First-principles data

With r²SCAN-D4/SMD//B3LYP-D4, we obtain for the reaction of the HF₂⁻ anion with NbO(OH)₂–ONbO(OH)₂ (model compound for Nb₂O₅) that cleaves the Nb–O linkage in water (3 additional explicit water molecules, 1 M etchant, pathway in which the metal first binds the incoming group) (remark: this method missed its lab check; rough, as its top isn't a saddle; the metal has fewer neighbors than in many solids, so may react far more easily than its film; the metal may hold too few waters; ωB97M-V's barriers on metals are below measured ones; forms with a further bridge, which can be much lower, were left out) a Gibbs free energy of activation ΔG‡ at 25 °C for the greatest climb from the reactants or any previously reached minimum of 50.7 kJ/mol and a log10 of the per-bond transition state theory rate in s⁻¹ at 25 °C in 1 M etchant of 3.9.
With HSE06-D3(BJ)//r²SCAN+rVV10, we obtain for the etch reaction SrF2(s) + TMEDA(g) → SrF2(TMEDA)(g) (TMEDA = tetramethylethylenediamine) of bulk SrF2 (space group Fm-3m) (remark: only r2SCAN+rVV10 has a lab check's verdict) an overall energy of reaction per atom etched of 3.10 eV.
With HSE06 ΔSCF on r²SCAN geometries, we obtain for the Ca–Ga complex (Ca$_\text{Ga}$–Ga$_\text{i}$) in wurtzite gallium mononitride (space group P6$_{3}$mc, No. 186) (charge 0, atom: Ga with 3 N at 1.90 to 2.17 Å and 5 Ga at 2.21 to 2.68 Å, part of the defect) (remark: such values missed their lab check, which had only other elements) a Ga 2p core-level shift (CLS) referenced to the ideal bulk crystal of 0.00 eV.
With hybrid DFT (HSE06), we obtain for near-interface Al_Ga in the pseudomorphic Al$_{0.25}$Ga$_{0.75}$N/GaN(0001) heterostructure (1.6 Å into the GaN from interface 2, the N face, (000-1), of GaN against Al0.25Ga0.75N, at a site bonded to 4 N) (remark: one site in one model) a M$_{tot}$ (spin) for charge state 0 of 0.00 Bohr magnetons, a d(Al–N), shortest bond of the Al atom, q = 0 of 1.895 angstrom and a Q(Al) from IAO analysis, charge state 0 of 1.08 e.
With LDA on r²SCAN+rVV10 geometries, we obtain for a vacuum-separated HfO$_{2}$ (101) slab containing 8 cation planes and constructed from the non-centrosymmetric orthorhombic structure (space group Pca2_1) (polar axis c, with 1 × (F⁻ added on the positive face and H⁺ added on the negative face) per 36 Å² cell) (remark: not checked against measurements; the bare film is only metastable) a formation energy per pair of surface charges from the clean film and HF (negative when energetically favoured) of -3.951 eV.
Calculations on HfO$_{2}$ in the polar orthorhombic (Pca2₁) phase with anion-site C (3.12%) and compensating vacancies on 3.12% of the O sites (stress-free, Hf32C2O60 cell, uniform polarization reversal with the polar and spacer layers swapping roles) with r²SCAN+rVV10 (remark: not checked against measurements; an electronic state is unsure) yield an E$_{reversed}$ − E$_{initial}$ (dopants fixed in place) of 40.7 meV per formula unit and a spontaneous polarisation along c, taken as half the switched charge of 46.5 μC cm⁻².
With r²SCAN+rVV10, we obtain for the band of the Mo-Cl stretch of Cl bonded to Mo (one mode per cell) at the reacting site after the step MoO2Cl2 → MoO2Cl* + Cl* on bare monoclinic ZrO$_{2}$ ($\bar{1}$11) slab (1.3 nm² cell) (remark: the product may have lower forms) an average bond length for the stretching mode of 2.255 angstrom, an interatomic force constant along the bond axis, from the Cartesian Hessian of 14.6 eV/Å² and a relative contribution of the named vibration to the band of 70 %.
Calculations on a Ge dangling bond (backed by three Ge) near the interface of GeO2 on Ge(001) (0.9 Å into the Ge from interface 1, total charge 0, reaction: among the atoms of Ge• + NH3, a step that breaks Ge-Ge and N-H and forms Ge-H and Ge-N) with HSE06 + transition-state theory with a kT/h prefactor (remark: one path at one site in one model; a more direct path may be much lower; an end point may not be fully relaxed; may include a change elsewhere in the stack; more than one step, with one saddle converged; not checked against measurements) yield a log10(k$_{forward}$ [s⁻¹]), ZPE included, at 125 °C of -14.7 and a log10(k$_{forward}$ [s⁻¹]), ZPE included, at 400 °C of -3.2.
Calculations on Ge-site Nb (Nb$_\text{Ge}$) in rutile germanium(IV) oxide (in its lowest form at each charge) with hybrid DFT (HSE06) (remark: not checked against measurements) yield a formation energy relative to the unstrained crystal at -1.5% hydrostatic volume strain, charge +1, Fermi energy at the valence band edge of 169 meV, a formation energy relative to the unstrained crystal at +1.5% hydrostatic volume strain, charge +1, Fermi energy at the valence band edge of -160 meV, a change in defect formation energy at -2% biaxial strain in the (001) plane for charge state +1, with the Fermi level at the VBM of 249 meV, a change in defect formation energy at +2% biaxial strain in the (001) plane for charge state +1, with the Fermi level at the VBM of -219 meV, a change in defect formation energy at -1% strain under uniaxial stress along [100], charge state +1, Fermi level at the VBM of 25 meV and a change in defect formation energy at +1% strain under uniaxial stress along [100], charge state +1, Fermi level at the VBM of -39 meV.
Calculations on the aqueous oxidation of the Si-H bond of Si(SiH$_{3}$)$_{2}$F-H (a cluster model of silicon) by H$_{2}$O$_{2}$ with NH$_{3}$ (3 further explicit waters, etchant at 1 mol/L, its parts already together, multistep oxidation) with B3LYP-D4/C-PCM (remark: this method missed its lab check) yield a G(top) − G(bottom) at 25 °C for the two points that set the ωB97M-V barrier of 57.1 kJ/mol.
Calculations on the recoil ejection of O from the surface of fluorinated Y$_{2}$O$_{3}$(111) (bixbyite) with 3.1 μ-F per nm² (kick along the outward normal to the O atom, which has 4 O-Y bonds to the surface and lies 1.78 Å below the highest atom, 1.94 nm² cell at 0 K) with r²SCAN molecular dynamics (remark: not checked against measurements) yield an outward E$_{kin}$ of O after escape (estimate for 12.23 eV recoil) of 0.63 eV and an outward E$_{kin}$ of O after escape (estimate for 14.09 eV recoil) of 2.68 eV.
Calculations on cyclo[C(CH$_{2}$CH$_{3}$)CH$_{2}$CH$_{2}$CH$_{2}$CH$_{2}$]* → cyclo[C(CH$_{2}$CH$_{3}$)CH$_{2}$CH$_{2}$CH$_{2}$CH]* + H* on Rh(100) with r²SCAN+rVV10//rev-vdW-DF2 (remark: not checked against measurements) yield a ΔE$_{r}$ (each adsorbed species calculated separately) of -0.73 eV.
With PBEsol on rescaled r²SCAN geometries, we obtain for a free-standing [2$\bar{1}$$\bar{1}$0] NW (diameter 1.15 nm) of tantalum heminitride (space group P$\bar{3}$m1, No. 164) (24 atoms per repeat, as Ta16N8) a DOS at E$_{F}$ of 0.650 states/(eV atom).
With binary-encounter-Bethe (BEB) theory on G0W0 levels//ωB97X-D3(BJ), we obtain for gaseous AsFCl2 (name: dichlorofluoroarsine) (remark: not checked against measurements) a total ionisation cross section σ$_{ion}$ for 12 eV electrons of 0.0696 Å², a total ionisation cross section σ$_{ion}$ for 15 eV electrons of 1.23 Å², a total ionisation cross section σ$_{ion}$ for 20 eV electrons of 3.69 Å², a total ionisation cross section σ$_{ion}$ for 30 eV electrons of 7.25 Å², a total ionisation cross section σ$_{ion}$ for 50 eV electrons of 10.3 Å² and a total ionisation cross section σ$_{ion}$ for 70 eV electrons of 10.9 Å².
Calculations on the intermediate in the aqueous cleavage of the Si-Si bond of SiF3-Si(SiH3)2GeH3 (a cluster model of SiGe) by water (3 further explicit waters, in pure water, associative path; at this point: adduct) with B3LYP-D4/C-PCM yield a Si–Si distance to the leaving group of 2.347 angstrom, a new Si–O bond length of 1.694 angstrom and a bond angle between the newly attached and departing groups of 123 deg.
Calculations on Nb on Si's site in zinc-blende SiGe (space group F-43m) (an ordered alloy, charge -1, spin 1, about Td symmetry, nucleus: Si with 4 Ge at 2.39 to 2.40 Å, 7.87 Å from the atom with the most spin, mean of 12 alike) with r²SCAN on HSE06 geometries yield a spin-up minus spin-down electron count in the atom's Voronoi cell of 0.001 electrons.
With r²SCAN-D4//ωB97X-D3(BJ), we obtain for gas-phase dissociative attachment (e + Fe(CO)$_{3}$(PF$_{3}$) → CO + Fe(CO)$_{2}$(PF$_{3}$)⁻) (remark: not checked against measurements; the double hybrid and the other functionals disagree; a ground state's spin is unsure) a thermochemical threshold at 0 K of -0.24 eV.
Calculations on the Al–Zr complex (Al$_\text{Si}$–Zr$_\text{Si}$) in quartz (silicon(IV) oxide) (space group P3$_{2}$21, No. 154) (in its lowest form at each charge) with hybrid DFT (HSE06) (remark: the pair may not be bound; the supercell may bias an open shell's anisotropy; not checked against measurements) yield a thermodynamic transition level ε(0/-1) relative to the valence band maximum at a hydrostatic volumetric strain of -1.5% of 1.588 eV, a thermodynamic transition level ε(0/-1) relative to the valence band maximum at a hydrostatic volumetric strain of +1.5% of 1.553 eV, an ε(0/-1) − E$_{VBM}$ at -2% biaxial (001) strain of 1.603 eV, an ε(0/-1) − E$_{VBM}$ at +2% biaxial (001) strain of 1.541 eV, an ε(0/-1) − E$_{VBM}$ for the lowest-energy orientation under [100] uniaxial stress at -1% strain of 1.574 eV and an ε(0/-1) − E$_{VBM}$ for the lowest-energy orientation under [100] uniaxial stress at +1% strain of 1.556 eV.
With DFT (r2SCAN), we obtain for Ca-site Rh (Rh$_\text{Ca}$) in calcium difluoride (space group Fm$\bar{3}$m, No. 225) (remark: the spin is unsure) a number of unpaired electrons per defect of charge +3 of 0.0, a number of unpaired electrons per defect of charge +2 of 1, a number of unpaired electrons per defect of charge +1 of 0.0, a number of unpaired electrons per defect of charge 0 of 3, a number of unpaired electrons per defect of charge -1 of 2 and a number of unpaired electrons per defect of charge -2 of 1.
Calculations on Ni$_{45}$Al$_{30}$O$_{25}$ as a non-crystalline solid (melt-quenched, begun with parallel moments, atoms at rest, two spin channels in parallel) with LDA + Kubo-Greenwood on PBEsol geometries (remark: the same calculation in PBEsol missed its lab check on glasses; spin mixing could raise it; its elements have begun to separate, so it may depend on the cell's size; a learned potential made the glass) yield a residual resistivity ρ$_{0}$ of 227 μΩ·cm.
With LAK on r²SCAN geometries, we obtain for indium zinc oxide (amorphous, 1 In per 5 Zn) (defect-free) (remark: such values missed their lab check; a learned potential made the glass) a mean absolute ¹⁷O quadrupolar coupling constant C_Q averaged over 6 quenched samples of 2.30 MHz, a ¹⁷O NMR quadrupolar coupling C_Q (mean absolute value, minimum over 6 melt-quench models) of 2.22 MHz, a largest site-averaged ¹⁷O C_Q magnitude among 6 quenched models of 2.42 MHz, a 1σ sample-to-sample spread in the mean absolute ¹⁷O quadrupolar coupling constant C_Q across 6 quenched samples of 0.07 MHz, a mean magnitude of the ⁶⁷Zn nuclear quadrupole coupling constant C_Q, averaged over 6 quenched samples of 20.3 MHz and a mean size of the quadrupole coupling C_Q of ⁶⁷Zn, lowest of 6 quenched samples of 19.3 MHz.
With DFT (r2SCAN), we obtain for a V_O carrying 2 extra H atoms near the amorphous SiO$_{2}$/orthorhombic HfO$_{2}$(100) interface (0.3 Å into the orthorhombic HfO2 from interface 1) (remark: one site in one model; includes a wider rearrangement of the stack; not checked against measurements) an energy required to remove 2 H as free atoms, with the charge staying at +2 of 5.02 eV, an energy required to remove 2 H as free atoms, with the charge staying at +1 of 4.96 eV and a binding energy (positive if bound) relative to 2 free H atoms (Fermi level at mid-gap of orthorhombic HfO2) of 5.02 eV.
With LC-ωPBE-D3(BJ)/SMD//B3LYP-D4, we obtain for the aqueous cleavage of the Si-C bond of SiH-CH2 at a corner of the cage Si4(CH2)6, whose other corners bear H (a cluster model of SiC) by acid hydrolysis with H3O⁺ (3 further explicit waters, etchant at 1 mol/L, dissociative path) (remark: this method missed its lab check; in ωB97M-V/SMD it lies below a neighboring minimum, so is no barrier from that side; probably too high, as the hydronium must stay beside the bond) a Gibbs energy of the second transition state relative to the separated reactants (Si-C breaks, 25 °C) of 169.4 kJ/mol.
Calculations on He in an interstitial position (He$_\text{i}$) in ruthenia (space group P4$_{2}$/mnm, No. 136) (most stable site, He next to 6 O and 2 Ru) with DFT (r2SCAN) (remark: run without spin, though r2SCAN would give the crystal moments; rough, from a coarse k-mesh) yield a relaxation volume of 2.2 Å³.
With rev-vdW-DF2, we obtain for Ni(dmap)2 adsorbed on Al/Ni-terminated NiAl(110) precovered with 1.2 dmap per nm² (1.64 nm² cell, dmap: 1-dimethylamino-2-propoxide) (remark: the layer has a lower arrangement that the search missed; the search may have missed a lower arrangement of the layer) a net QTAIM charge on the adsorbate of -0.91 e, an adsorption-induced work function shift Δφ of -0.58 eV and a highest harmonic vibrational frequency of the adsorbate of 3076 cm⁻¹.
With DFT (r2SCAN), we obtain for an O atom (bonded to 2 In, 1 Ga and 1 Zn; 2.90 Å from the defect) at interstitial H (charge +1; as a hydroxyl; nearest metals In at 2.5 Å, Zn at 2.5 Å, Zn at 2.8 Å, In at 2.9 Å and In at 3.0 Å) in amorphous In-Ga-Zn oxide (In:Ga:Zn = 3:2:1) (remark: not checked against measurements; a learned potential made the glass; without the cell's charged background, about 0.2 eV higher per unit of positive charge; with the core hole its sign may differ) an O 1s XPS binding energy shift (initial-state approximation) referenced to the mean of all O sites in the defect-free film of 0.22 eV and an O 1s binding energy shift in the initial-state approximation, relative to the same atom without the defect of 0.26 eV.
With LAK on r²SCAN geometries, we obtain for a Zn atom (bonded to 4 O; 3.57 Å from the defect) at an O vacancy holding two H (charge +2; as one H on metal and a hydroxyl; the missing O was bonded to 3 In; nearest metals In at 1.9 Å, In at 2.2 Å, In at 2.7 Å, In at 3.1 Å and In at 3.3 Å) in indium zinc oxide (amorphous, 5 In per 1 Zn) (remark: such values missed their lab check; a learned potential made the glass) a ⁶⁷Zn quadrupole coupling C_Q (eQV_zz/h) of 21.5 MHz.
With r²SCAN-D4/SMD//B3LYP-D4, we obtain for the aqueous cleavage of the Ga-O bond of Ga(OH)2(H2O)-OZn(OH)(H2O)2 (a cluster model of an oxide of In, Ga, Zn or Sn, such as IGZO or ITO) by oxalic acid (3 further explicit waters, etchant at 1 mol/L, a path on which the metal first binds the new group) (remark: this method missed its lab check; the change with temperature is unreliable; the metal has fewer neighbors than in many solids, so may react far more easily than its film; the metal may hold too few waters; ωB97M-V's barriers on metals are below measured ones; forms with a further bridge, which can be much lower, were left out) a log10 of the per-bond transition state theory rate in s⁻¹ at 80 °C in 1 M etchant of 5.1.
With r²SCAN+rVV10 on rev-vdW-DF2 geometries, we obtain for an ordered monolayer of the carboxylic acid C5H10O2 (R-COOH → RCOO* + ½ H2, R = butyl) on theta-TaN(0001) terminated by Ta (3.84 molecules per nm², 2 per cell) (remark: not checked against measurements) a work function Φ of the uncoated substrate of 5.24 eV.
Calculations on the etch step (*Ge)(*GeF)2GeF + HF(g) → (*GeF)2GeF2 + *GeH (HF breaking the Ge-Ge back bond) on Ge(110) surface with each topmost Ge atom bonded to one F atom (1.36 nm² cell) with transition-state theory on RPBE//r²SCAN+rVV10 (remark: r2SCAN+rVV10 missed its lab check on barriers) yield a common logarithm of the rate in s⁻¹ per empty site for crossing the barrier from the gas at 1 Torr and 25 °C of -16.7, a common logarithm of the rate in s⁻¹ per empty site for crossing the barrier from the gas at 1 Torr and 250 °C of -8.1 and a common logarithm of the rate in s⁻¹ per empty site for crossing the barrier from the gas at 1 Torr and 600 °C of -3.4.
With r²SCAN+rVV10, we obtain for one Cd atom on free-standing monolayer h-BN with a four-atom hole (one N and its three neighbours) whose 6 rim atoms are replaced by O (where it lands) a Bader charge of Cd of 0.05 e, a Cd magnetic moment (Hirshfeld) of 0.00 Bohr magnetons, a net magnetic moment (spin) of 0.0 Bohr magnetons, a nearest-neighbor Cd–O distance of 3.39 angstrom and a nearest-neighbor Cd–B distance of 3.68 angstrom.
With rev-vdW-DF2, we obtain for the reaction Ru(CH2CHCHCH2)(PhEt)* → Ru(CH2CHCCH2)(PhEt)* + H* on Ru(10-15) precovered with 5.9 O per nm² (1.69 nm² cell, PhEt: ethylbenzene) (remark: this method missed its lab check on clean surfaces' barriers; the layer rearranges into a higher form than its reference, and a lower one may exist; the search may have missed a lower arrangement of the layer; it binds differently on the clean surface) a difference in gas-referenced transition-state energy between the covered and clean surfaces (covered − clean) of 1.70 eV.